optB86b-vdW predicts that Fe (Fm-3m, No. 225) (remark: doubtful) has a DOS within ~0.2 eV of EF of 1.689 states/eV per atom, a ⟨vF⟩ of 3.673 10⁵ m/s, a Hill-averaged shear modulus GH of 180.9 GPa, an E_VRH of 452.7 GPa, a single-crystal elastic constant C11 of 448.3 GPa and a single-crystal elastic constant C12 of 230.3 GPa. In experiments on Fe (Im-3m), the shear modulus is 81.6 GPa (293 K, soft). In experiments on Fe (bcc, Im-3m), the Young's modulus is 211 GPa.
LDA (VWN) predicts that ZrH (P4₂/mmc, No. 131) (on the lattice of TiH) has a DOS within ~0.2 eV of EF of 0.485 states/eV per atom.
r²SCAN gives A15 Cr₃Ge (-1% biaxial strain in the (001) plane) a DOS within ~0.2 eV of EF of 0.732 states/eV per atom.
GGA-PBE predicts that PbSi₂CGe₂ (Cm, No. 8) (remark: doubtful) has a DOS within ~0.2 eV of EF of 0.342 states/eV per atom.